DFT results

We ran r2SCAN shifted to the HSE06 gap on CoAgSe₂ [R3m] and found that its RI at 589 nm (polarization ⊥ c) is 4.60 and its nc(589 nm) is 3.34.